Simulation summary

At the r²SCAN+rVV10 level, monoclinic (P21/c) ZrO2 with Ag on 6.25% of the cation sites and compensating vacancies on 4.69% of the O sites (stress-free, one quasi-random Zr30Ag2O61 cell) shows a Z*(Ag), mean of 1.21 e, a Z*(Zr), mean of 5.26 e and a Z*(O), mean of -2.63 e.
At the DFT (r2SCAN) level, interstitially dissolved carbon at the asymmetric 70° boundary between (10 -6 -4 1) and (8 -6 -2 -9) facing planes in hcp ruthenium (94 sites prescreened with a machine-learned potential, this one at rank 9 from the most stable, 0.99 solute atoms per square nanometre) (remark: not checked against measurements) shows an impurity segregation energy from the most stable site in the ruthenium bulk (negative if the impurity is bound) of -1.30 eV.
At the LAK on r²SCAN geometries level, R3m InGaZnO$_4$ with 11.1% of the Zn atoms replaced by Ge (1.4×10²¹ cm⁻³) (crystal with separate Ga and Zn layers, neutral dopants in a periodic supercell, undoped r2SCAN lattice parameters, without SOC) (remark: not checked against measurements) shows a carrier group velocity at the Fermi surface divided by that of the pristine host band, corrected for the array's zone folding of 1.04, an unfolded spectral weight at the Fermi wave vector k$_F$ of 93 %, a Ge contribution to the band at the Fermi level of 2.8 % and a site-projected band weight at the Fermi surface (replaced atom, before doping) of 1.2 %.
According to rev-vdW-DF2, Al(CH$_3$)I$_2$(ads) → AlI$_2$(ads) + CH$_3$(ads) on Mo(321) (remark: this method missed its lab check; only an estimate, as no saddle converged; a reactant or product has no intact minimum) has a transition-state energy referenced to the vapor-phase reactant of -2.72 eV.
According to DFT (r2SCAN), an In atom (bonded to 5 O; 2.96 Å from the defect) at an O vacancy holding two H (charge 0; as two H on metals; the missing O was bonded to 2 In, 1 Ga and 1 Zn; nearest metals Ga at 2.0 Å, In at 2.4 Å, Zn at 2.4 Å, In at 2.5 Å and In at 3.2 Å) in amorphous indium gallium zinc oxide with an atomic ratio of In:Ga:Zn = 4:1:1 (remark: not checked against measurements; a learned potential made the glass; with the core hole its sign may differ) has an In 1s BE shift (initial state only) vs. mean In BE of the defect-free film of 0.14 eV and a ΔE$_B$(In 1s, initial state) with respect to the same site in the defect-free cell of 0.03 eV.
According to r²SCAN+rVV10, Si-doped m-Hf$_{0.5}$Zr$_{0.5}$O$_2$ (P21/c), 6.25 cat% Si (epitaxial constraint: polar phase (111), biaxial strain -1%, orientation of lowest energy for this phase, 1 SQS, Hf$_{15}$Zr$_{15}$Si$_2$O$_{64}$) (remark: the monoclinic phase is strongly distorted) has a Q$_{Bader}$(Si), mean of 3.30 e, a Q$_{Bader}$(Hf), mean of 2.73 e, a Q$_{Bader}$(Zr), mean of 2.69 e and a Q$_{Bader}$(O), mean of -1.37 e.
According to r²SCAN + a Boltzmann size-effect model, PdBi in P6$_3$/mmc, #194 (orientation-averaged, single crystal, diffuse surface scattering (p = 0)) (remark: not checked against measurements; its bulk resistivity comes from a calculation that missed its lab check) has a thin-film resistivity at 295 K and 5 nm thickness of 21.4 μΩ-cm, a thin-film resistivity at 295 K and 10 nm thickness of 16.4 μΩ-cm, a thin-film resistivity at 295 K and 20 nm thickness of 13.7 μΩ-cm and a thin-film resistivity at 295 K and 50 nm thickness of 12.2 μΩ-cm.
At the optB88-vdW//rev-vdW-DF2 level, SiH$_3$ adsorbed on the Cp-precovered, Ni/Si-terminated NiSi(111) surface (1.9 Cp/nm²) (periodic surface cell of 1.54 square nanometres) (remark: the same calculation in rev-vdW-DF2 missed its lab check on clean surfaces; the clean surface's cell may differ in width) shows a coverage-induced change in adsorption energy from the clean surface (positive if weaker) of -0.09 eV.
According to r²SCAN+rVV10, Al-doped ferroelectric HfO$_2$ (Pca21, 6.25% cation substitution, 1.56% of O sites vacant for charge compensation) with dopants filling adjacent (001) cation planes one after another (Hf$_{30}$Al$_2$O$_{63}$ cell at zero stress, coherent polarization reversal via the tetragonal structure) (remark: the tetragonal structure is distorted) has a mean displacement of the anion sublattice relative to the cation sublattice of 0.501 Å and an effective charge of an anion over its travel of -1.94 e.
According to hybrid DFT (HSE06), Mg and Ta co-doped wurtzite AlN (16.7% and 8.33% of cation sites, respectively) (single-domain, fully relaxed Al$_{36}$Mg$_8$Ta$_4$N$_{48}$ supercell, one special quasi-random structure) (remark: not checked against measurements) has an elastic tensor component C$_{11}$ of 339 GPa, an elastic tensor component C$_{12}$ of 134 GPa, an elastic tensor component C$_{13}$ of 113 GPa, an elastic tensor component C$_{33}$ of 282 GPa and an elastic tensor component C$_{44}$ of 105 GPa.
At the a collision-limit estimate on r²SCAN-D4//PBE0-D3(BJ) level, the gas-phase reaction Ir(Me-amd)(C2H4)2 → Ir(Me-amd)(C2H4) + C2H4 (Me-amd: N,N'-dimethylacetamidinato) (remark: not checked against measurements) shows an upper bound on log10(k∞/s⁻¹) at 200 °C of -5.0, an upper bound on log10(k∞/s⁻¹) at 300 °C of -0.9 and an upper bound on log10(k∞/s⁻¹) at 400 °C of 2.0.
At the HISS level, interstitial H in amorphous In-Ga-Zn oxide (In:Ga:Zn = 2:2:1) (remark: a learned potential made the glass; the activation energy is too high, to judge by measurements) shows a standard deviation over samples of the barrier to long-range migration out of the deepest site, charge state +1 of 0.16 eV.
At the DD-RSH-CAM level, interstitial Li in MgO in Fm-3m shows a d$_{NN}$(Li–O) at q = +1 of 1.78 Å.
At the HSE06 (partly with r²SCAN force constants) + T-matrix and Boltzmann transport level, a H substitutional on N ($\mathrm{H_{N}}$) in InN (direction-averaged, q = +2, n$_{def}$ = 1e20 cm⁻³, carrier-phonon scattering not included) (remark: the same calculation in r2SCAN missed its lab check on dopants that give free carriers; the defect's scattering is probably a little low; rough, as an atom is too loosely held to be harmonic) shows a lattice thermal conductivity (T = 300 K, boundary mean free path Λ$_b$ = 20 nm) of 9.44 W m-1 K-1, a lattice thermal conductivity (T = 300 K, boundary mean free path Λ$_b$ = 100 nm) of 18.0 W m-1 K-1 and a lattice thermal conductivity (T = 300 K, boundary mean free path Λ$_b$ = 1000 nm) of 27.0 W m-1 K-1.
According to DFT-PBEsol, the band of the O-H stretch of OH bonded to two Al (the highest in wavenumber of 3 such; one mode per cell) on amorphous Al$_2$O$_3$ surface with 7.2 OH groups per nm² (slab model with a cell area of 1.1 nm²) (remark: not checked against measurements; one small patch, and a learned potential made the glass; rough, from few k-points) has an infrared intensity per cell, sum of the two in-plane polarizations of 26 km/mol.
At the r²SCAN (VASP) level, Pd interstitial at the (111) coherent twin boundary in Ge in Fd-3m, #227 (net charge 0, measured from its minimum-energy position in the bulk) (remark: not checked against measurements; the reference site may not be converged) shows a lower of 2 distinct segregation energies at 0.0 Å from the fault centre with 6 germanium neighbours of -0.043 eV, a site energy ΔE for 6-fold Ge coordination, 0.0 Å from the central plane of the planar defect (upper of 2 distinct values) of 0.070 eV, an E$_{seg}$ (1.4 Å from the fault midplane, coordinated by 6 Ge) of -0.107 eV, an E$_{seg}$ (3.2 Å from the fault midplane, coordinated by 6 Ge) of -0.010 eV, an E$_{seg}$ (6.4 Å from the fault midplane, coordinated by 6 Ge) of 0.004 eV and an E$_{seg}$ (8.2 Å from the fault midplane, coordinated by 6 Ge) of 0.021 eV.
According to rev-vdW-DF2, CH$_4$ adsorbed on the Pt(111) surface has a ΔZPE of adsorption of 0.02 eV, a total net Bader charge summed over the adsorbate atoms of 0.00 e, a Δφ on adsorption at 1.29 nm² per adsorbate of -0.09 eV and a maximum harmonic vibrational wavenumber of the adsorbate of 3047 cm-1.
At the LAK on r²SCAN geometries level, a Ga atom (neighbours O at 1.83, 1.83, 1.86 and 1.89 Å; nearest metal Zn at 2.74 Å; 4.77 Å from the defect) at an O vacancy (charge +1; the missing O was bonded to 2 Ga and 1 Zn; nearest metals Ga at 1.7 Å, Zn at 2.6 Å, Zn at 3.1 Å, Ga at 3.2 Å and Zn at 3.5 Å) in amorphous indium gallium zinc oxide with an atomic ratio of In:Ga:Zn = 1:3:6 (remark: a learned potential made the glass; this form is never the stable one in HSE06) shows a N$_s$↑ − N$_s$↓ in the atom's PAW sphere of 0.004 electrons, a p-projected spin density integrated over the atomic PAW sphere of 0.003 electrons and a d-orbital spin population in the atom's PAW sphere of 0.001 electrons.
According to r²SCAN+rVV10, β-Si3N4(0001) with 6.0 NH2 and 6.0 NH per nm², after adsorbing 5.3 HCl per nm² (1.50 nm² cell) has a ⟨q$_{Bader}$⟩ before modification, surface N sites taking up 1 added H of -1.57 e and a mean net atomic charge (Bader) after modification, surface N with 1 added H neighbours of -1.46 e.
At the hybrid DFT (HSE06) level, Pca2₁ Hf$_{0.5}$Zr$_{0.5}$O$_2$ with 6.25% Ho on cation sites, compensated by vacancies on 1.56% of O sites (stress-free, one Hf$_{15}$Zr$_{15}$Ho$_2$O$_{63}$ SQS, monodomain, 1 = long axis, 3 = polarization direction with fluorite as the nonpolar reference) (remark: not checked against measurements) shows an elastic tensor component C$_{44}$ of 88 GPa, an elastic tensor component C$_{55}$ of 75 GPa and an elastic tensor component C$_{66}$ of 114 GPa.
According to transition-state theory on r²SCAN+rVV10 (no better than guessing on published processes), the initial uptake of bis(tert-butylimido)bis(dimethylamido)molybdenum after the inhibitor butylphosphonic acid (100 Pa; a layer with a one-molecule gap in each cell wherever it stays) on clean TiN(100) vs. a-SiO$_2$ with 4.1 OH/nm² (precursor pressure of 10 Pa) (remark: this method missed its lab check on sticking probabilities; first steps on ideal surfaces, not a film's selectivity; one patch of a glass that a learned potential made; the slab has a lower form; this approach missed its lab check on selectivity; uptake on SiO2 is rough; uptake on TiN(100) may be too low) has a log₁₀ of the uptake selectivity ratio, TiN(100) over SiO$_2$, at 150 °C of -47.9, a log₁₀ of the uptake selectivity ratio, TiN(100) over SiO$_2$, at 250 °C of -38.6 and a log₁₀ of the uptake selectivity ratio, TiN(100) over SiO$_2$, at 350 °C of -32.3.
According to ωB97M-V/SMD//B3LYP-D4, the seventh transition state in the aqueous cleavage of the Si-N bond of Si(NH2)F2-NHSiH3 (a cluster model of silicon nitride) by F⁻ (3 further explicit waters, etchant at 1 mol/L, associative path; at this point: Si-N breaks) has a Wiberg bond index (WBI) for the Si-N bond to the departing group of 0.16, a partial charge on the central Si from IAO population analysis of 1.92 e and an intrinsic atomic orbital (IAO) charge of the departing nitrogen of -0.98 e.
According to harmonic transition-state theory on r²SCAN+rVV10//rev-vdW-DF2, the formation of cyclo[CCHCH$_2$CH$_2$CHCHCHCH]* and H* from cyclo[CCH$_2$CHCHCHCH$_2$CH$_2$CH]* on the Si termination of IrSi(011) (lattice constants b < a < c) (remark: the same calculation in rev-vdW-DF2 missed its lab check on barriers) has a base-10 logarithm of the forward reaction rate constant in s⁻¹ at 200 °C of 8.6, a base-10 logarithm of the forward reaction rate constant in s⁻¹ at 300 °C of 9.4, a base-10 logarithm of the forward reaction rate constant in s⁻¹ at 400 °C of 10.0 and a lg(k$_{rev}$/s⁻¹) at 300 °C, site-normalised, unit coverages of 8.2.
According to ωB97M-V//ωB97X-D3(BJ), the gas-phase dissociation HfCpBr3⁻ → HfCpBr2⁻ + Br (remark: not checked against measurements; a ground state's spin is unsure) has an energy of dissociation at 0 K of 4.43 eV.
According to B2GP-PLYP-D3(BJ)//ωB97X-D3(BJ), the gas-phase dissociative electron attachment e⁻ + AsH2(OiPr) → AsH2⁻ + OiPr (remark: not checked against measurements) has a thermodynamic energy threshold E$_{thr}$ at 0 K of 1.77 eV.
According to rev-vdW-DF2, Mo–Br bond scission of MoBr* to Mo* + Br* over the Si termination of tetragonal MoSi$_2$(112) has a Mo-Br bond length in the transition state (breaking bond) of 3.28 Å, a magnitude of the TS imaginary frequency with the slab atoms held fixed of 48 cm-1, a q$_{Bader}$(ads) at the TS of -0.37 e and a zero-point energy correction to the forward activation energy of -0.01 eV.
At the HSE06+rVV10 on r²SCAN+rVV10 geometries level, one chromium atom on an unsupported GaS monolayer with one sulfur vacancy on the upper side (remark: not checked against measurements) shows a through-plane migration barrier across the sheet from the deepest site of 2.97 eV.
At the ωB97M-V//ωB97X-D3(BJ) level, the gas-phase protolysis Cu(acac)2 + HCOOH → Cu(HCOO)(acac) + Hacac (Hacac: acetylacetone (enol), acac: acetylacetonate) (remark: this method missed its lab check on transition metals' reaction enthalpies) shows a ΔH$_{rxn}$ at 298 K of 20.0 kJ mol⁻¹, a Gibbs free energy change for the reaction at 100 °C and 1 bar of 13.8 kJ mol⁻¹, a Gibbs free energy change for the reaction at 200 °C and 1 bar of 11.9 kJ mol⁻¹, a Gibbs free energy change for the reaction at 300 °C and 1 bar of 9.8 kJ mol⁻¹ and a Gibbs free energy change for the reaction at 400 °C and 1 bar of 7.8 kJ mol⁻¹.
According to ωB97M-V/SMD//B3LYP-D4, Si–O bond cleavage in Si(OSiH$_3$)$_3$-OSiH$_3$ (a cluster model of SiO$_2$) by H$_3$PO$_4$ in aqueous solution (1 M etchant, 3 more waters treated explicitly, associative channel) (remark: this method missed its lab check) has a reactant-complex free energy at 25 °C, referenced to the free reactants of 32.8 kJ mol⁻¹, a ΔG for forming the first intermediate, an adduct, from the separate reactants at 25 °C of 66.1 kJ mol⁻¹, a Gibbs free energy of the second transition state (H transfer) relative to the separated reactants at 25 °C of 76.4 kJ mol⁻¹, a Gibbs free energy of the second intermediate (adduct) relative to the separated reactants at 25 °C of 76.2 kJ mol⁻¹ and a G$_{rel}$ of the product complex (25 °C, reference: infinitely separated reactants) of 38.5 kJ mol⁻¹.
At the ωB97M-V//ωB97X-D3(BJ) level, the CF$_3$CH$_2$ + H channel of gas-phase CH$_3$CF$_3$ dissociation (parent molecule: 1,1,1-trifluoroethane) (remark: not checked against measurements) shows a 0 K bond dissociation energy of 4.49 eV.
At the a collision-limit estimate on r²SCAN-D4//PBE0-D3(BJ) level, the gas-phase reaction Ga(SiH3)3 → Ga(SiH3)2 + SiH3 (remark: not checked against measurements) shows an upper bound on log10(k∞/s⁻¹) at 200 °C of -10.7, an upper bound on log10(k∞/s⁻¹) at 300 °C of -5.8 and an upper bound on log10(k∞/s⁻¹) at 400 °C of -2.3.
According to B2GP-PLYP-D3(BJ)//ωB97X-D3(BJ), the Br⁻ + ReO$_3$⁺ ion-pair channel of gas-phase ReO$_3$Br under electron impact (remark: not checked against measurements) has a thermodynamic energy threshold E$_{thr}$ at 0 K of 10.81 eV.